First-principles data

With rSCAN, we obtain for strontium thioaluminate (I422) (remark: doubtful: it includes the strain energy of another functional's geometry) an E<sub>form</sub> of -1.70 eV/atom. With hybrid DFT (HSE06), we obtain for VRe (R-3m) (remark: doubtful: it includes the strain energy of another functional's geometry) an E<sub>form</sub> of -0.08 eV/atom. Calculations on K<sub>2</sub>PbHfSe<sub>4</sub> (P2/m) with SCAN+rVV10 yield an E<sub>form</sub> of -1.27 eV/atom. With vdW-DF2, we obtain for SrPdCoAl<sub>5</sub> (Imm2) (remark: doubtful: it includes the strain energy of another functional's geometry) an E<sub>form</sub> of -0.53 eV/atom. Calculations on Hf<sub>2</sub>WRu<sub>3</sub>Si<sub>3</sub> (Amm2) with PET-OMat-S (machine-learned potential) yield an E<sub>form</sub> of -0.70 eV/atom. With DFT-PBEsol, we obtain for tantalum dioxide (P2<sub>1</sub>/c) an E<sub>form</sub> of -2.68 eV/atom. With PET-OMat-S (machine-learned potential), we obtain for MgZn3SSe3 (P3m1) an E<sub>form</sub> of -0.85 eV/atom. With DFT (r2SCAN), we obtain for VNi3Si2 (P-6m2) an E<sub>form</sub> of -0.26 eV/atom. Calculations on NaLa<sub>2</sub>TlTe<sub>4</sub> (P2/m) with RPA@r2SCAN yield an E<sub>form</sub> of -1.40 eV/atom. With DFT-PBEsol, we obtain for Ba<sub>2</sub>CdGe<sub>2</sub>O<sub>7</sub> (P-42<sub>1</sub>m) an E<sub>form</sub> of -2.19 eV/atom. Calculations on LaYIn<sub>2</sub>O<sub>6</sub> (P4/mmm) with DFT-PBEsol yield an E<sub>form</sub> of -2.15 eV/atom. With DFT-PBEsol, we obtain for HfZrPd<sub>12</sub>In<sub>2</sub> (I4/mmm) an E<sub>form</sub> of -0.70 eV/atom.